DFT results

## MnV(PO4)2F2 (space group No. 2), temp. 300 K
r2SCAN+U results
median phonon group velocity (heat-carrying modes, minimum-κ direction): 1.9 km/s
median relaxation time τ of the heat carriers in the most thermally resistive direction: 6.2 ps